Simulation summary

[OFR2] V3Rh2Pt (P4/mmm): density of states N(E) averaged over approximately E_F ± 0.2 eV = 1.010 states/eV per atom
[DFT (r2SCAN)] As2CaLa2(100) surface (P4/mbm), film thickness 12.0 Å: density of states N(E) averaged over approximately E_F ± 0.2 eV = 0.542 states/eV per atom
[DFT-PBEsol] Cu3In(100) surface (I4/mmm), film thickness 7.6 Å (remark: doubtful): density of states N(E) averaged over approximately E_F ± 0.2 eV = 0.345 states/eV per atom
[hybrid DFT (HSE06)] GaPd4Y5(110) surface (P4/mmm), film thickness 7.4 Å: density of states N(E) averaged over approximately E_F ± 0.2 eV = 0.568 states/eV per atom
[DFT-PBEsol] Sc4AgIn2Ga (R-3m): density of states N(E) averaged over approximately E_F ± 0.2 eV = 0.918 states/eV per atom, Voigt–Reuss–Hill shear modulus = 28.09 GPa, VRH Young's modulus = 75.58 GPa, c11 = 143.4 GPa, c12 = 58.86 GPa, c13 = 41.81 GPa
[DFT (LDA)] GeSc2 (P4/nmm): density of states N(E) averaged over approximately E_F ± 0.2 eV = 0.881 states/eV per atom
[DFT-PBEsol] FeMnSi (P-62m): density of states N(E) averaged over approximately E_F ± 0.2 eV = 0.700 states/eV per atom, spin polarization around the Fermi energy = 36.89 %, Voigt–Reuss–Hill shear modulus = 82.65 GPa, VRH Young's modulus = 217.1 GPa, c11 = 326.1 GPa, c12 = 137.7 GPa
[DFT-PBEsol] Fe3Mn(0001) surface (P6_3/mmc), film thickness 7.8 Å (remark: doubtful): density of states N(E) averaged over approximately E_F ± 0.2 eV = 1.107 states/eV per atom, spin polarization around the Fermi energy = -16.88 %, maximum local spin moment = 2.070 Bohr magnetons
[HSE12s+SOC] NbW3(110) surface (Fm-3m), film thickness 6.7 Å: density of states N(E) averaged over approximately E_F ± 0.2 eV = 0.728 states/eV per atom
[DFT (r2SCAN)] AlY2Zn (Fm-3m): density of states N(E) averaged over approximately E_F ± 0.2 eV = 0.549 states/eV per atom, average Fermi velocity = 4.227 10⁵ m/s
[DFT (r2SCAN)] CaAuBi2 (I4/mmm), (100) surface, 4.7 Å film: density of states N(E) averaged over approximately E_F ± 0.2 eV = 0.316 states/eV per atom
[DFT (LDA)] AsLa2Se (P4/mmm): density of states N(E) averaged over approximately E_F ± 0.2 eV = 0.411 states/eV per atom, average Fermi velocity = 6.193 10⁵ m/s
[mBEEF] PtAuAg2 (Pmm2), (110) surface, 9.2 Å film (remark: doubtful): density of states N(E) averaged over approximately E_F ± 0.2 eV = 0.358 states/eV per atom
[DFT-PBEsol] Sb5Se5S2 (C2/m), (100) surface, 13.1 Å film: density of states N(E) averaged over approximately E_F ± 0.2 eV = 0.215 states/eV per atom
[DFT-PBEsol] Mo6W (I4/mmm): density of states N(E) averaged over approximately E_F ± 0.2 eV = 0.610 states/eV per atom, Voigt–Reuss–Hill shear modulus = 130.4 GPa, VRH Young's modulus = 339.7 GPa, c11 = 504.9 GPa, c12 = 176.8 GPa, c13 = 177.3 GPa
[HSE03+SOC] Al2NiTa(110) surface (P4/mmm), film thickness 8.0 Å: density of states N(E) averaged over approximately E_F ± 0.2 eV = 0.419 states/eV per atom